{"formula": "Ca2VO4", "case": "(010) film, about 14 Å thick (on the ordered crystal's own axes), with Pb for the outermost Ca", "xc": "BEEF-vdW", "work function [eV]": 3.84}
{"formula": "NbMo4Cr", "sg": "P4/mmm", "case": "(101) surface, 11.8 Å film", "xc": "DFT (LDA)", "work function [eV]": 3.61}
{"formula": "hexagonal Ca3NiIn3Ge2 (10-10)", "sg": "P-62m", "case": "18.9-Å-thick slab", "xc": "SG4", "work function [eV]": 3.13}
{"formula": "orthorhombic Ru3Co2Cu (010)", "sg": "Amm2", "case": "5.2-Å-thick slab", "xc": "DFT-PBEsol", "work function [eV]": 4.61}
{"formula": "TbScGe", "case": "film with its surfaces parallel to the (001) planes, ~8 Å thick, outermost Tb replaced by Lu", "xc": "HSE12", "work function [eV]": 2.47}
{"formula": "monoclinic Mg8In3 (100)", "sg": "C2/m", "case": "14.4-Å-thick slab", "xc": "DFT (r2SCAN)", "work function [eV]": 3.66}
{"formula": "cubic Ca6Mg2N (111)", "sg": "Fm-3m", "case": "11.8-Å-thick slab", "xc": "DFT (r2SCAN)", "work function [eV]": 3.38}
{"formula": "rhombohedral Rh3Cu (11-20)", "sg": "R-3m", "case": "6.7-Å-thick slab", "xc": "DFT-PBEsol", "work function [eV]": 4.67}
{"formula": "tetragonal VW8 (110)", "sg": "I4/mmm", "case": "6.6-Å-thick slab", "xc": "HSEsol", "work function [eV]": 5.04}
{"formula": "tetragonal TaRu2Ge (100)", "sg": "I4/mmm", "case": "6.2-Å-thick slab", "xc": "DFT (r2SCAN)", "work function [eV]": 4.50}
{"formula": "cubic YAg2Al (110)", "sg": "Fm-3m", "case": "9.5-Å-thick slab", "xc": "DFT (r2SCAN)", "work function [eV]": 3.59}
{"formula": "orthorhombic dimolybdenum carbide (Mo2C)", "sg": "Pnnm", "case": "(010) facet, 10.4-Å-thick slab", "xc": "HISS", "work function [eV]": 3.69, "experiment": "Mo2C (phase not stated): work function 4.74 eV"}
{"formula": "hexagonal ScRuIn (10-10)", "sg": "P-62m", "case": "17.5-Å-thick slab", "xc": "hybrid DFT (HSE06)", "work function [eV]": 4.16}
{"formula": "orthorhombic LaZnAl (100)", "sg": "Imm2", "case": "9.2-Å-thick slab", "xc": "DFT-PBEsol", "work function [eV]": 3.45}
{"formula": "LaAu2ZnAl", "case": "film with its surfaces parallel to the (100) planes, roughly 8 angstroms thick", "xc": "SOGGA", "work function [eV]": 3.69}
{"formula": "tetragonal LaPt3Sb (100)", "sg": "I4mm", "case": "6.2-Å-thick slab", "xc": "hybrid DFT (HSE06)", "work function [eV]": 3.85}